When the band of the Hf-O stretch of OH bonded to Hf and In (one mode per cell) at the reacting site after the step Hf-O-H* + InMe3 → Hf-O-InMe2* + CH4 (earlier: HfCl4 binds at O-H and loses Cl as HCl, then H2O replaces the grafted group's Cl with OH, releasing HCl (three times)) on SiO2(101) (α-cristobalite, 4.9 single silanols/nm²) (cell area 1.6 nm²) is calculated with r²SCAN+rVV10 (remark: not checked against measurements; the product may have lower forms), the per-cell infrared absorption intensity for light polarized normal to the surface is 20 km/mol. When a parallel bilayer of Bi2SeTe2 in AbCaB BcAbC stacking (stacking notation starts at the bottom, capitals mark anions) is calculated with optB86b-vdW (remark: not checked against measurements; sensitive to the choice of valence shells), the energy relative to AbCaB CaBcA stacking is 141.79 meV per unit cell and the perpendicular distance between facing atomic planes of neighbouring layers is 3.874 angstrom. When one impact of a neutral 5 eV F atom on pristine TiN(100) (incident along the normal, aimed at a point 0.1 Å from the highest Ti atom, on a line that passes 0.10 Å from Ti 0.2 Å below the top and 0.10 Å from N 2.2 Å below the top, slab at 0 K, at the moment of the greatest force on the projectile) is calculated with r²SCAN+rVV10 on r²SCAN geometries (remark: not checked against measurements; one trajectory, not a mean), the potential energy change ΔE_pot from the resting slab and far-off projectile is 3.77 eV. When As-site Te at a perfect (undissociated) screw dislocation in GaAs (space group F-43m) (Burgers vector 1/2⟨110⟩, line along ⟨110⟩, core structure: glide set, reconstructed with a double period, one defect per 16.0 Å of line) is calculated with HSE06 on r²SCAN geometries (remark: the same calculation in r2SCAN missed its lab check in Si), the segregation energy to the dislocation for charge state +1, sign chosen so that positive means attraction is 0.35 eV. We ran PW6B95-D3(BJ)//ωB97X-D3(BJ) on the prereaction adduct in the vapor-phase silylation MoF5 + SiHCl3 → Mo(SiCl3)F4 + HF (multiplicity: doublet) (remark: not checked against measurements) and found that its enthalpy relative to the separated reactants at 298 K is -25.2 kJ/mol. We ran ωB97M-V//ωB97X-D3(BJ) on the reactant complex for gas-phase oxidative addition of SiH2Cl2 to CoH(PF3)3 to give CoH2(SiHCl2)(PF3)3 (singlet state) (remark: not checked against measurements) and found that its enthalpy relative to the separated reactants at 298 K is -59.5 kJ/mol. We ran r²SCAN ΔSCF on r²SCAN+rVV10 geometries on a surface Zr atom (bonded to 6 O, and to Cl of the adsorbate; 1.1 Å below the adsorbate-free surface's top heavy atom) beside the adsorbed product of the step O-H* + AlMe2Cl → O-AlMeCl* + CH4 on hydroxylated monoclinic ZrO2(001), with 7.5 bridging OH per nm² (coverage 0.93 per nm²) (remark: its lab check passed, but had no case like this; the product may have lower forms; less sure for a transition metal in a compound) and found that its Zr 3d5/2 BE shift from the substrate signal is 0.01 eV, its initial-state component of the Zr 3d5/2 binding energy shift with respect to the substrate line is -0.13 eV and its final-state (screening) contribution to the Zr 3d5/2 binding energy shift from the substrate line is 0.14 eV. We ran r2SCAN on Hf on Zr's site in amorphous Cu50Zr50 (mean over sites) (remark: not checked against measurements; a learned potential made the glass; only 1 site gave a value) and found that its substitutional energy with respect to bulk hafnium and bulk zirconium is 0.00 eV. We ran RPBE//rev-vdW-DF2 on the elementary step SiCl4* → SiCl3* + Cl* on CoSi2(111) (Si termination) with acac pre-adsorbed at 3.4 per nm² (1.49 nm² cell, acac: acetylacetonate) (remark: the layer has a lower arrangement that the search missed; the barrier may be too high, as the path starts above the reactants' lowest state; the surface itself rearranges; counts from the reactant's rearranged layer; the top may be too high, as its layer is in a higher form than the reactant's; the barrier may be too low, as DFT didn't follow the whole path) and found that its E_TS − E(gas-phase reactant) is 2.08 eV. When HCN on Al/Sc-terminated Al3Sc(111) with 12.1 preadsorbed N atoms/nm² (surface cell area 1.16 nm²) is calculated with rev-vdW-DF2 (remark: the surface itself rearranges; the layer has a lower arrangement that the search missed; may include a further rebuilding of the surface), the nearest-neighbour C_ads–Al_surf distance is 2.00 angstrom, the nearest-neighbour C_ads–Sc_surf distance is 2.65 angstrom, the nearest-neighbour N_ads–Al_surf distance is 1.91 angstrom, the nearest-neighbour N_ads–Sc_surf distance is 2.09 angstrom, the d_C–H of the adsorbed species is 1.11 angstrom and the d_C–N of the adsorbed species is 1.55 angstrom. When the band of the Mo-O stretch of O bonded to three Hf and Mo (mixed with the symmetric Mo-F stretch of F bonded to Hf and Mo; one mode per cell) at the reacting site after the step O-H* + MoF6 → O-MoF5* + HF on HfO2(-111) (monoclinic, hydroxylated, terminal OH 2.3/nm², bridging OH 2.3/nm²) (cell area 1.3 nm²) is calculated with PBEsol (remark: such values missed their lab check in r2SCAN+rVV10; other bonds also changed, which the equation doesn't show; the product may have lower forms), the vibrational frequency in the harmonic approximation is 553 1/cm. When the point defect Be_Ga in GaAl3P4 (space group P-43m) (alloy with an ordered atomic arrangement) is calculated with DD-RSH-CAM (remark: this method missed its lab check), the maximum stable charge state is 0.00 e and the minimum stable charge q_min is -1 e. When the Ge_Al-Sc_Al complex in 2H-AlN (charge 0, spin 1/2, about C1 symmetry, nucleus: Sc with 4 N at 2.05 to 2.10 Å, part of the defect, 2.86 Å from the atom with the most spin) is calculated with PBEsol on HSE06 geometries (remark: this charge is never the stable one), the net unpaired spin inside the atomic Voronoi polyhedron is 0.179 electrons. When SiH3N(CH3)2* ⟶ SiH2N(CH3)2* + H* on a 6.3 nm⁻² Cl-precovered, Si-terminated PtSi(011) surface (b < a < c) (surface cell area 1.58 nm²) is calculated with rev-vdW-DF2 (remark: this method missed its lab check on clean surfaces' barriers), the E_a from the adsorbed reactant is 0.85 eV and the E_TS − E(gas-phase reactant) is 0.49 eV. We ran harmonic transition-state theory on RPBE//rev-vdW-DF2 on the reaction Ru(C2H5)Cp(CO)2* → Ru(C2H5)(CO)2* + (Cp)* on Ru(0001) precovered with 5.0 C2H5 per nm² (1.59 nm² cell) (remark: the layer rearranges into a higher form than its reference, and a lower one may exist; the search may have missed a lower arrangement of the layer; only an estimate, as no saddle converged; may be too fast, as any rise to the separated fragments isn't counted; the reactant is unbound in this method, so this means little) and found that its log10 k_fwd (s⁻¹) at 200 °C is 6.7, its log10 k_fwd (s⁻¹) at 300 °C is 8.4 and its log10 k_fwd (s⁻¹) at 400 °C is 9.6. When solid Cr(C8H12BN)(CO)3 (C8H12BN has SMILES C1=CB2CCCCN2C=C1) (molecular solid, space group: P21/c, formula units per primitive cell: 4) is calculated with r²SCAN+rVV10//rev-vdW-DF2 (remark: the same calculation in rev-vdW-DF2 missed its lab check on differences between like compounds; melting and decomposition are ignored), the log10(p_vap/Pa) at 25 °C is -4.5, the log10(p_vap/Pa) at 100 °C is -0.4, the log10(p_vap/Pa) at 150 °C is 1.6, the log10(p_vap/Pa) at 200 °C is 3.1 and the sublimation temperature at 1 Torr vapor pressure is 440 K. When Ti on Hf's site next to Y on Hf's site in HfZrO4 (space group Pc) (polar orthorhombic phase, Hf and Zr in alternate (001) planes, charge -1) is calculated with r2SCAN, the avg. Bader charge (2 O sites, 3.0 Å from defect center) is -1.35 e, the Bader atomic charge at a single O site (distance to defect centre: 3.2 Å) is -1.28 e, the Bader atomic charge at a single Zr site (distance to defect centre: 3.4 Å) is 2.66 e, the Bader atomic charge at a single O site (distance to defect centre: 3.7 Å) is -1.31 e, the Bader atomic charge at a single O site (distance to defect centre: 3.8 Å) is -1.34 e and the avg. Bader charge (2 O sites, 3.9 Å from defect center) is -1.33 e. We ran transition-state theory on RPBE//r²SCAN+rVV10 on the etch step CH2F2(g) → CH2F (on 1 Al and 1 O) + F (on 1 Al) (CH2F2 breaking its C-F bond) on clean a-Al2O3 surface (1.11 nm² surface cell) (remark: not checked against measurements; one patch of a glass that a learned potential made) and found that its log10 of the reaction rate per free site in s⁻¹ from the gas phase at 1 Torr and 25 °C is -9.3, its log10 of the reaction rate per free site in s⁻¹ from the gas phase at 1 Torr and 250 °C is -4.6, its log10 of the reaction rate per free site in s⁻¹ from the gas phase at 1 Torr and 600 °C is -1.8, its common logarithm of the rate coefficient in s⁻¹ for crossing the barrier from the adsorbed state at 25 °C is -1.1 and its common logarithm of the rate coefficient in s⁻¹ for crossing the barrier from the adsorbed state at 250 °C is 4.8. When Hf0.5Zr0.5O2:Mg (Pca2₁, 6.25% cation-site substitution, 3.12% of O sites vacant for charge balance) ((111)-oriented film at +2% biaxial strain, single Hf15Zr15Mg2O62 special quasirandom structure, lowest unconstrained polarization-switching path found for 32 formula units) is calculated with r²SCAN+rVV10 (remark: not checked against measurements), the barrier height for polarization switching is 13.6 meV per formula unit. We ran r2SCAN on an O atom (neighbours Zn at 1.99 Å (which has 4 O), Zn at 2.01 Å (4 O), Zn at 2.05 Å (4 O), In at 2.17 Å (5 O); 2.59 Å from the defect) at an O vacancy (charge +2; the missing O was bonded to 1 In and 3 Zn; nearest metals Zn at 1.9 Å, Zn at 2.3 Å, In at 2.3 Å, Zn at 2.6 Å and Zn at 2.9 Å) in amorphous In-Zn oxide (In:Zn = 1:2) (remark: not checked against measurements; a learned potential made the glass; without the cell's charged background, about 0.2 eV higher per unit of positive charge; with the core hole its sign may differ) and found that its O 1s binding energy shift in the initial-state approximation, relative to the O mean in the pristine film is 0.64 eV and its ΔE_B(O 1s, initial state) with respect to the same site in the defect-free cell is 0.64 eV. When vacancy-mediated zirconium diffusion in OsAl (space group Pm-3m) (on the Al sublattice, in a pair with one Al vacancy) is calculated with r2SCAN, the net Bader charge of the Zr atom in the transition state is 1.66 e, the local magnetic moment on Zr in the transition state is 0 Bohr magnetons, the relaxation volume at the saddle point is 10.1 Å³, the shortest Zr-Os interatomic distance at the saddle point is 2.67 angstrom and the shortest Zr-Al interatomic distance at the saddle point is 2.99 angstrom. When the decomposition of chemisorbed or physisorbed CH3CH2CH2CH3 to surface-bound CH3CH2CH2CH2 and H on Al/Ru-terminated RuAl(110) is calculated with RPBE//rev-vdW-DF2 (remark: not checked against measurements), the surface reaction energy ΔE, each adsorbate in its own cell is 0.18 eV. When the 10 non-hydroxyl O atoms (those within 4 Å of the defect) at interstitial H (charge -1; as a hydroxyl; nearest metals Zn at 2.3 Å, Zn at 2.3 Å, Zn at 2.4 Å, Zn at 2.6 Å and Zn at 2.9 Å) in amorphous Ga-Zn oxide (Ga:Zn = 1:5) is calculated with r2SCAN (remark: not checked against measurements; a learned potential made the glass; it may ionize in a larger cell; metals trap two of the electrons, and in HSE06 such forms are almost never as stable as charge +1; includes a lasting rearrangement of the glass; without the cell's charged background, about 0.2 eV higher per unit of positive charge), the mean O 1s binding energy shift in the initial-state approximation, relative to the same atoms without the defect is 0.04 eV. When an O atom (neighbours Zn at 1.93 Å (which has 4 O), Zn at 1.95 Å (4 O), Zn at 1.99 Å (4 O), Zn at 2.04 Å (3 O); 2.34 Å from the defect) at an O vacancy holding one H (charge -1; as H on metal; the missing O was bonded to 1 In and 3 Zn; nearest metals Zn at 1.6 Å, Zn at 1.9 Å, In at 2.1 Å, Zn at 2.5 Å and Zn at 3.1 Å) in amorphous indium zinc oxide with an atomic In:Zn ratio of 1:5 is calculated with r²SCAN ΔSCF (remark: not checked against measurements; a learned potential made the glass; it may ionize in a larger cell; metals trap two of the electrons, and in HSE06 such forms are almost never as stable as charge +1; without the cell's charged background, about 0.2 eV higher per unit of positive charge), the oxygen 1s core-level binding energy minus its mean value in the film without defects is -0.03 eV.